1. La6SbAs3P2 [C2/m]: r2SCAN+rVV10 reflectance dip wavelength 520 nm, reflectance at the dip 31 %
2. CsInNpF<sub>6</sub> [P312]: r2SCAN+U Bader partial charge averaged over Cs sites 0.94 e, Bader partial charge averaged over In sites 0.95 e, Bader partial charge averaged over Np sites 2.77 e, Bader partial charge averaged over F sites -0.78 e